Simulation summary

zinc-blende GaP (F-43m), O on P's site next to Si on Ga's site, charge +1, spin 1/2, about Cs symmetry, nucleus: Ga with 4 P at 2.36 to 2.38 Å, 3.8 Å from the atom with the most spin, mean of 2 alike by DD-PBE0 on HSE06 geometries (remark: this charge is never the stable one; the isotropic part lacks core polarization) → A_iso(⁶⁹Ga) 49.4 MHz, anisotropic part (A∥ − a_iso)/2 of the ⁶⁹Ga hyperfine interaction 2.88 MHz
one Si atom on unsupported pristine single-layer graphene, at the transition state for passing through by rev-vdW-DF2 on r²SCAN+rVV10 geometries (remark: bonds of the sheet break open) → magnitude of the strongest oppositely oriented atomic moment, PAW-sphere integration 0.09 μB, largest local magnetic moment (magnitude, within the PAW sphere) 0.18 μB
gas-phase dissociation BMe2(hfac)⁻ → BMe2⁻ + hfac, hfac: hexafluoroacetylacetonato by ωB97M-V//ωB97X-D3(BJ) (remark: not checked against measurements) → energy of dissociation at 0 K 7.88 eV
AlH3(N(CH3)3) adsorbed on Al-terminated RuAl(100) precovered with 3.1 (Cp) per nm², 1.61 nm² cell by r²SCAN+rVV10//rev-vdW-DF2 (remark: the same calculation in rev-vdW-DF2 missed its lab check on clean surfaces; the clean surface's cell may differ in width) → change in E_ads with respect to the pristine surface (positive = less strongly bound) 0.95 eV
wurtzite AlN (P63mc), vanadium (V, which isn't a vacancy) on Al's site, charge +1, spin 1/2, about Cs symmetry, nucleus: V with 4 N at 1.87 to 1.91 Å, part of the defect and with the most spin by PBEsol on HSE06 geometries (remark: not checked against measurements; not a gapped ground state in this method; sensitive to the k-mesh) → ⁵¹V quadrupolar coupling constant -2.87 MHz
bilayer of BiTeI (Te-Bi-I from the bottom) sliding from AbC AcB to AbC BaC stacking, sites lettered from the bottom, anions in capitals by rev-vdW-DF2 (remark: not checked against measurements; sensitive to the choice of valence shells) → Eb in AbC BaC stacking 15.22 meV Å⁻², sliding energy barrier from AbC BaC stacking 23.44 meV per unit cell, areal energy barrier to sliding, leaving the AbC BaC stacking configuration 1.428 meV Å⁻², sliding energy barrier from AbC AcB stacking 19.79 meV per unit cell, ideal interlayer shear strength for sliding from AbC BaC stacking 291 MPa
non-crystalline Ga2O3, Ga atom (bonded to 4 O at 1.85 to 1.91 Å), defect-free, quenched sample 8 by LAK on r²SCAN geometries (remark: such values missed their lab check; a learned potential made the glass) → nuclear quadrupole coupling constant C_Q of ⁷¹Ga 20.5 MHz
Rh_3 on Si(111) terminated with 1 ML CH3, counted as one CH3 per top Si atom, lowest flat-lying form by r²SCAN+rVV10 (remark: may include a change of the surface itself; an atom lies within the surface; the lowest form lies wholly beneath the top layer; the flat form may be barely stable, or a saddle; the flat form isn't level) → closest Rh···Rh contact within the cluster 2.75 Å, nearest-neighbour distance to surface Si 2.32 Å, cluster-projected net spin moment, Hirshfeld scheme 0.0 μB, adhesion energy relative to the free cluster frozen in its supported geometry (positive = bound) 12.49 eV
fluorinated (-111)-oriented slab of monoclinic HfO2 with 18.3 × 10¹⁴ fluorine atoms per cm², reaction Hf* + 4 F* + 2 NH3(g) → Hf vacancy + HfF4(NH3)2(g) at a top Hf atom (originally bonded to 6 F; already out on the surface, 6.3 Å from its lattice site), in a rebuilt form of the surface, 1.31 nm² cell by RPBE//r²SCAN+rVV10 (remark: not checked against measurements; the surface has many rebuilt forms, and lower ones may exist; the surface is metastable, as it has a lower form) → overall ΔE per removed atom -0.34 eV
Ni interstitial in a-ZrSiO4, charge 0, mean over cells by DFT-r2SCAN (remark: a learned potential made the glass) → atoms-in-molecules charge of Ni at the migration TS 0.33 e, saddle-point net spin moment for migration 0.0 μB, first-neighbor distance of Ni at the saddle point for migration 2.00 Å, deformation energy of the glass at the diffusion transition state 0.67 eV
monoclinic HfO2 (P21/c), N on O's site next to Sc on Hf's site, charge +1, spin 1/2, on the O site with 3 Hf at a mean 2.08 Å, about C1 symmetry, nucleus: Hf with 7 O at 2.07 to 2.26 Å, 3.1 Å from the atom with the most spin by DFT-HSE06 → N↑ − N↓ in the atom's Voronoi cell 0.006 electrons, atomic p spin population ρp (PAW sphere) 0.001 electrons, d-orbital spin population in the atom's PAW sphere 0.005 electrons
aqueous-phase Si–C scission by F⁻ in the Si(OH)3-CH2Si(OH)3 cluster model of SiC or SiCO, 3 further explicit waters, etchant at 1 mol/L, associative path by r²SCAN-D4/SMD//B3LYP-D4 (remark: this method missed its lab check; the change with temperature is unreliable) → lg(k/s⁻¹) per bond from Eyring theory at 80 °C and c(etchant) = 1 mol/L -5.9